Calculated properties

The initial uptake of B2H6 with no inhibitor on Ge(100)-(2×1), with one H on each dimer atom versus amorphous SiO2 with 4.1 OH per nm² (precursor at 10 Pa) was studied in transition-state theory on ωB97M-V//r2SCAN+rVV10 (no better than guessing on published processes) (remark: r2SCAN+rVV10 missed its lab check on sticking probabilities; first steps on ideal surfaces, not a film's selectivity; one patch of a glass that a learned potential made; the slab has a lower form; this approach missed its lab check on selectivity; uptake on H-terminated Ge is rough), where its log10 of the uptake rate on H-terminated Ge over that on SiO2 (400 °C) equals -3.9, its log10 of the uptake rate on H-terminated Ge over that on SiO2 (500 °C) equals -3.2 and its log10 of the uptake rate on H-terminated Ge over that on SiO2 (600 °C) equals -2.8.